Simulation summary

When As on O's site in monoclinic ZrO2 [P21/c] (charge +2, spin 1/2, on the O site with 3 Zr at a mean 2.09 Å, about C1 symmetry, nucleus: Zr with 6 O at 2.03 to 2.34 Å and 1 As at 2.86 Å, 2.86 Å from the atom with the most spin) is calculated with DD-PBE0 on HSE06 geometries (remark: this charge is never the stable one; the isotropic part is numerically unsure by about 3 MHz; the isotropic part lacks core polarization), the isotropic ⁹¹Zr HFCC is -37.2 MHz.